Task: estimate the r²SCAN result for Cs1 O2 Tl1 (R-3m).
Answer: one-dimensional rms displacement of Cs atoms at 298 K 0.110 Å, one-dimensional rms displacement of Tl atoms at 298 K 0.086 Å and one-dimensional rms displacement of O atoms at 298 K 0.103 Å

Q: What does r²SCAN give for alpha-LiNH2 (I-4)?
A: The one-dimensional rms displacement of Li atoms at 298 K is 0.138 Å, the one-dimensional rms displacement of N atoms at 298 K is 0.126 Å and the one-dimensional rms displacement of H atoms at 298 K is 0.234 Å.

Task: estimate the r²SCAN+U result for Mo1 O5 P1 (Cc).
Answer: one-dimensional rms displacement of Mo atoms at 298 K 0.068 Å, one-dimensional rms displacement of P atoms at 298 K 0.068 Å and one-dimensional rms displacement of O atoms at 298 K 0.096 Å

Task: estimate the r²SCAN result for In2Ti2O7 (C2/m).
Answer: one-dimensional rms displacement of In atoms at 298 K 0.076 Å, one-dimensional rms displacement of Ti atoms at 298 K 0.074 Å and one-dimensional rms displacement of O atoms at 298 K 0.102 Å